Simulation summary

We ran TM on VCu3 in Pm-3m and found that its net magnetic moment μ is 0.76 Bohr magnetons per atom.

When monoclinic barium bismuthate in C2/m (+2% (001) biaxial strain, out-of-plane dimension fixed) is calculated with PBEsol, the lowest zone-centre optic mode frequency (negative when imaginary) is 37.12 cm-1.

We ran rMS-RPBEl on magnesium boron nitride in P4/mmm (+1.5% equibiaxial strain in (001)) and found that its E_strain is 3.553 meV per atom and its ⟨σ∥⟩ (tension positive) is 3.674 GPa.

We ran r²SCAN on HfZrGe2O8 in I-4 (remark: doubtful) and found that its hole effective mass mh* harmonically averaged over directions is 1.468 m0.